DFT results

Q: What does ωB97M-V//ωB97X-D3(BJ) give for gaseous SiMe2(OH)2 (name: dihydroxydimethylsilane) (remark: not checked against measurements)?
A: The vertical ionization potential is 10.54 eV and the adiabatic IP is 9.56 eV.

Task: estimate the B2GP-PLYP-D3(BJ)//ωB97X-D3(BJ) result for gaseous ZnEt(NH2) (name: amido(ethyl)zinc) (remark: not checked against measurements).
Answer: vertical ionization potential 8.84 eV and adiabatic IP 8.56 eV

Task: estimate the B2GP-PLYP-D3(BJ)//ωB97X-D3(BJ) result for gaseous BCl(NEt2) (name: chloro(diethylamido)boron) (remark: not checked against measurements).
Answer: vertical ionization potential 7.66 eV, adiabatic IP 6.07 eV, vertical electron affinity EA_v 0.03 eV, EA_ad 0.46 eV and anion vertical detachment energy 1.04 eV

Task: estimate the B2GP-PLYP-D3(BJ)//ωB97X-D3(BJ) result for gaseous TiF4(SMe2) (name: (dimethyl sulfide)tetrafluorotitanium) (remark: not checked against measurements).
Answer: vertical ionization potential 10.02 eV, ionization energy (adiabatic, cation in loosely held pieces) 8.87 eV, vertical electron affinity EA_v 0.42 eV, EA_ad 1.33 eV and anion vertical detachment energy 2.13 eV

Task: estimate the CCSD(T)//ωB97X-D3(BJ) result for gaseous CuF(NH2) (name: amidofluorocopper) (remark: not checked against measurements).
Answer: vertical ionization potential 10.08 eV, vertical electron affinity EA_v 2.43 eV, EA_ad 2.53 eV and anion vertical detachment energy 3.14 eV

Q: What does CCSD(T)//ωB97X-D3(BJ) give for gaseous ZnEt (name: ethylzinc) (remark: not checked against measurements)?
A: The vertical ionization potential is 7.05 eV, the adiabatic IP is 6.96 eV, the vertical electron affinity EA_v is 0.75 eV, the EA_ad is 0.82 eV and the anion vertical detachment energy is 0.87 eV.

Task: estimate the r2SCAN-D4//ωB97X-D3(BJ) result for gaseous MnMe(CO)3 (name: tricarbonyl(methyl)manganese) (remark: not checked against measurements; a ground state's spin is unsure).
Answer: vertical ionization potential 8.58 eV and adiabatic IP 7.95 eV

Task: estimate the CCSD(T)//ωB97X-D3(BJ) result for gaseous CuS (name: copper monosulfide) (remark: not checked against measurements).
Answer: vertical ionization potential 8.56 eV, adiabatic IP 8.57 eV, vertical electron affinity EA_v 2.04 eV, EA_ad 2.06 eV and anion vertical detachment energy 2.05 eV

Task: estimate the PBE0-D3(BJ)//ωB97X-D3(BJ) result for gaseous Sc(OMe)2 (name: dimethoxoscandium) (remark: not checked against measurements).
Answer: vertical ionization potential 5.81 eV, adiabatic IP 5.70 eV, vertical electron affinity EA_v 0.51 eV, EA_ad 0.57 eV and anion vertical detachment energy 0.58 eV

Task: estimate the PBE0-D3(BJ)//ωB97X-D3(BJ) result for gaseous Si(NMe2)(OMe) (name: (dimethylamido)(methoxo)silicon) (remark: not checked against measurements).
Answer: vertical ionization potential 8.44 eV and adiabatic IP 7.91 eV

Q: What does B2GP-PLYP-D3(BJ)//ωB97X-D3(BJ) give for gaseous Te(OH)2 (name: dihydroxotellurium) (remark: not checked against measurements)?
A: The vertical ionization potential is 8.56 eV, the adiabatic IP is 8.31 eV, the EA_ad is 1.02 eV and the anion vertical detachment energy is 2.54 eV.

Q: What does CCSD(T)//ωB97X-D3(BJ) give for gaseous Ru(CNMe) (name: (methyl isocyanide)ruthenium) (remark: not checked against measurements)?
A: The vertical ionization potential is 6.35 eV, the adiabatic IP is 6.24 eV and the vertical electron affinity EA_v is 0.63 eV.

Q: What does CCSD(T)//ωB97X-D3(BJ) give for gaseous LuI2 (name: lutetium diiodide) (remark: not checked against measurements)?
A: The vertical ionization potential is 6.78 eV, the adiabatic IP is 6.77 eV and the EA_ad is 2.01 eV.

Q: What does PBE0-D3(BJ)//ωB97X-D3(BJ) give for gaseous AlMeBr (name: bromo(methyl)aluminium) (remark: not checked against measurements)?
A: The vertical ionization potential is 7.80 eV, the vertical electron affinity EA_v is 1.11 eV, the EA_ad is 1.52 eV and the anion vertical detachment energy is 1.89 eV.

Task: estimate the PBE0-D3(BJ)//ωB97X-D3(BJ) result for gaseous RhF5 (name: rhodium pentafluoride) (remark: not checked against measurements).
Answer: vertical ionization potential 12.78 eV, adiabatic IP 12.60 eV, vertical electron affinity EA_v 5.18 eV, EA_ad 5.63 eV and anion vertical detachment energy 5.90 eV

Task: estimate the CCSD(T)//ωB97X-D3(BJ) result for gaseous CH2SH (name: sulfanylmethyl radical) (remark: not checked against measurements).
Answer: vertical ionization potential 7.56 eV and anion vertical detachment energy 1.26 eV